First-principles data

formula & symmetry & system & theory & remark & result \\
\hline
tetragonal NiPt$_{3}$Pd$_{8}$Tl$_{4}$ & No. 139 & - & r2SCAN meta-GGA & - & ρ$_{calc}$ 14.55 g/cm³; avg. NN distance r$_{NN}$ 2.791 Å; lattice parameter along the a axis 8.185 Å; c-axis length 7.882 Å; mean interatomic distance between platinum and its 12 nearest neighbouring atoms 2.871 Å; mean interatomic distance between nickel and its 12 nearest neighbouring atoms 2.824 Å \\
trigonal Li$_{2}$ZnSi & No. 164 & substitutional aluminum on the zinc site, 1 in 18 & GGA-PBEsol & doubtful & substitution energy 0.29 eV \\
hexagonal Bi$_{2}$Ge$_{3}$O$_{9}$ & No. 176 & substitutional magnesium on the bismuth site, 1 in 4 & r2SCAN meta-GGA & - & lattice parameter along the a axis 6.834 Å; c-axis length 10.11 Å; mean distance between the dopant and its 3 nearest neighbours 1.990 Å; ΔV/V (per-atom volumes) -2.762 % \\
rhombohedral Y$_{8}$CSe$_{3}$S$_{4}$ & No. 166 & substitutional lutetium on the yttrium site (next to 3 S and 3 Se), 1 in 16 & r2SCAN meta-GGA & - & substitution energy 0.38 eV \\
monoclinic InGa$_{2}$S$_{4}$ & No. 6 & - & r²SCAN+D3(BJ) & - & DOS within ~0.4 eV of E$_{F}$ 0.156 states/eV per atom; excess enthalpy over a mechanical mixture of R$\bar{3}$m In$_{3}$S$_{4}$ and R$\bar{3}$m Ga$_{3}$S$_{4}$ 12.33 meV/atom \\
SbSI & C2/m & neutral Sb interstitial, 36-atom cell, from the pure elements & r²SCAN+D3(BJ) & doubtful & formation energy E$_{f}$ 2.36 eV \\
monoclinic Ti$_{6}$C$_{3}$S$_{2}$ & No. 12 & - & MACE-MPA-0 (machine-learned potential) & - & ΔH$_{f}$ -1.08 eV/atom \\
triclinic Mn$_{2}$Fe$_{5}$ & No. 2 & - & PET-OMat-S (machine-learned potential) & - & modulus of rigidity (Hill average) 79.36 GPa; Young's modulus (Voigt–Reuss–Hill average) 207.8 GPa; Poisson's ratio (Voigt–Reuss–Hill average) 0.309; isotropic aggregate V$_{P}$ 5.909 km s⁻¹; shear sound speed (polycrystalline) 3.105 km s⁻¹; Debye temperature Θ$_{D}$ from the average sound velocity 461.9 K \\